First-principles data

| crystal | space group | theory | remark | energy relative to the composition-weighted average of RuCo2GeSi2 and RuCo2PtSi2 in their P4mm forms [meV per atom] |
|---|---|---|---|---|
| Ru2Co4PtGeSi4 | I4mm, No. 107 | r2SCAN meta-GGA | doubtful: it includes the strain energy of another functional's geometry | -30.95 |